First-principles data

ordered In0.6Al0.4Sb in C2
functional: MACE-MPA-0 (machine-learned potential)
ΔH_f: -0.1 eV per atom

Ge2Y2Te5 in P-3m1, ε_biax = -1.5% in the (0001) plane
functional: rVV10
out-of-plane strain ε_⊥ for the (0001) orientation: 1.134 %

Cs2AgTaS4 in Fddd
functional: PBEsol
remark: doubtful: it includes the strain energy of another functional's geometry
ΔH_f: -1.1 eV per atom

Ga4AlAs2Sb3 in R3m
functional: PET-MAD-S 1.6 (machine-learned potential)
C44: 29.86 GPa

chromium bromide (Cr2Br5) in C2/c
functional: PBE
remark: doubtful: the gap is so narrow that the bands may be inverted
hole conductivity effective mass (directional harmonic mean): 1.579 m₀

Ge3Si3N8 in P-6, at 20 GPa
functional: GLLB-SC
theoretical minimum direct energy gap: 5.893 eV

WHfO4 in Cmmm, on the lattice of WTiO4
functional: PBEsol
density of states within about 0.2 eV of the Fermi energy: 0.541 states/eV per atom

Li4CaCdSn2 in R-3m
functional: r2SCAN+rVV10
density of states within about 0.2 eV of the Fermi energy: 0.243 states/eV per atom

ordered Hf0.6Zr0.4N in R-3m
functional: PBE
ΔH_f: -1.8 eV per atom

Hf3S4Se2, sheet
functional: HSE06@PBE
ionisation energy: 6.5 eV

AlGa2N3 in Imm2, at 8 GPa
functional: PBEsol
Debye temperature Θ_D from the average sound velocity: 684.2 K

PdCd3 intermetallic in Pm-3m, +3% uniaxial deformation along [001], cell otherwise fixed
functional: PW91
density of states within about 0.2 eV of the Fermi energy: 0.323 states/eV per atom
mean Fermi velocity ⟨v_F⟩: 11.51 10⁵ m/s
E_strain: 4.787 meV/atom
σ_uniaxial (tensile > 0): 2.625 GPa

InGa3TeSe3 in P3m1
functional: MACE-MPA-0+D3(BJ) (machine-learned potential)
volume per atom: 27 A^3/atom

B2 PtAl in Pm-3m
functional: r²SCAN
remark: without LO-TO splitting
highest-frequency Γ mode without LO–TO splitting: 225 1/cm

thallium gallium aluminum nitride (TlGa3AlN5) in R3m
functional: r²SCAN
volume per atom: 12 A^3/atom

hafnium tantalum vanadium silicide (HfTaVSi6) in P2
functional: MACE-MPA-0 (machine-learned potential)
volume per atom: 14 A^3/atom

Hg2Zn5S6Te in R3m
functional: HSE06
theoretical minimum direct energy gap: 0.354 eV

Cu2HOI in Pnma, at 8 GPa
functional: PBEsol
theoretical minimum direct energy gap: 0.856 eV

manganese niobium selenide (MnNbSe4) in P-6m2
functional: PBE
remark: doubtful: it includes the strain energy of another functional's geometry
ΔH_f: -0.6 eV per atom

platinum nickel germanide (PtNiGe2) in Pmc2_1, +1% uniaxial deformation along [100], cell otherwise fixed
functional: PBE
theoretical bandgap: 0.0 eV

silver aluminum oxide (AgAlO2) in R-3m
functional: PBEsol
average ε_∞: 5.643
long-wavelength refractive index n_∞ averaged over polarisation directions: 2.376
n_e − n_o: 0.238

MoSnS2Se2, freestanding sheet
functional: HSE06
remark: doubtful: this k-mesh is coarse for a metal
vacuum work function: 5.8 eV

BeZnO2 in P3m1, -1.5% uniaxial strain along [1-100], other dimensions held
functional: PBE
lowest zone-centre optic mode frequency (negative when imaginary): 175.4 1/cm
average ε_∞: 3.855

ordered Ge0.25Sn0.75O2 in C2/m
functional: rigid-ion Morse (force field)
G_Hill: 126.0 GPa
VRH Young's modulus: 319.2 GPa
Poisson's ratio (Hill): 0.267
longitudinal wave velocity of the polycrystalline aggregate: 7.620 km s⁻¹
transverse wave speed c_T in a polycrystalline solid: 4.294 km s⁻¹
Debye temperature Θ_D from the average sound velocity: 634.2 K

Ni3Sn2Bi2 intermetallic in Cm, external pressure of 9 GPa
functional: r²SCAN
volume per atom: 18 A^3/atom

Mg2Bi intermetallic in P6/mmm
functional: PET-OMat-S (machine-learned potential)
C11: 67.16 GPa
C12: 53.00 GPa
C13: -2.34 GPa
C33: 130.3 GPa
C44: -7.96 GPa

Li3Bi intermetallic in P6_3/mmc
functional: PBEsol
remark: doubtful
static relative permittivity: 14

ordered WSe1.5S0.5 in Cm, ε_biax = +3% in the (100) plane
functional: GFN1-xTB (tight binding)
volume per atom: 19 A^3/atom

YLiTi2O6 in Pmn21
functional: PW91
volume per atom: 11 A^3/atom

Fe2Co2PdPtMnNi in R3m
functional: WC
total DOS at the Fermi energy: 1.225 states/eV per atom
spin polarization P close to the Fermi level: -65.81 %
maximum atom-resolved spin moment: 3.270 μ_B

Si2CGe in Cm, biaxially strained by -3.6% in the (010) plane, cell otherwise fixed
functional: PBE
remark: doubtful
E_strain: 43.05 meV/atom

rutile SnO2, -3% uniaxial deformation along [001], cell otherwise fixed
functional: LDA
theoretical minimum direct energy gap: 1.504 eV
experimental value: SnO2 (P42/mnm): band gap = 3.6 eV (n-type)